r2SCAN on r2SCAN+rVV10 geometries predicts that an N atom (in C12H29N3Ta; bonded to C and Ta) of the adsorbed product of the step O-H* + Ta(NtBu)(NEt2)3 → O-Ta(NtBu)(NEt2)2* + HNEt2 on amorphous HfO$_{2}$ with 6.7 OH groups/nm² (adsorption density 0.84 nm⁻²) (remark: one small patch, and a learned potential made the glass; the product may have lower forms) has a net Bader charge of the nitrogen atom in the ground state of -1.27 e, a Bader charge of N with the core hole (hole charge included) of -1.13 e and an extra electrons in the adsorbate's Bader volumes with the core hole relative to the ground state (overestimate of charge transfer) of 0.17. r2SCAN+rVV10 predicts that the reaction O-VOCl2* + H2O + H2O → O-VOCl(OH)* + HCl + H2O (co-reactant's ligand exchange; following O-H* + VOCl3 → O-VOCl2* + HCl; the grafted V is bonded to one O of the surface) on α-cristobalite SiO2(101) with 4.9 single silanols per nm² (1.63 nm² cell) (remark: not checked against measurements) has a co-adsorption energy of both molecules before reaction, negative if bound of -1.28 eV, a reaction energy ΔE, separated reactants → separated products of 0.06 eV, a pre-desorption reaction energy, from separated reactants to adsorbed products of -0.71 eV and an energy required to desorb both gaseous products of 0.78 eV.